Q: What does r2SCAN+rVV10 give for Ni(100) + 25.0 H/nm² (adsorbed on the bare surface) (0.96 nm² cell) (remark: a rebuilt layer, which a real surface needn't reach; from a provisional projection; its electronic state is in doubt)?
A: The mean ICOHP in the starting surface of the nickel–nickel back bonds that remain intact, surface Ni subsequently bonded to 3 added H is -1.06 eV and the ICOHP_avg,after of retained Ni–Ni back bonds for surface Ni coordinated by 3 added H is -0.81 eV.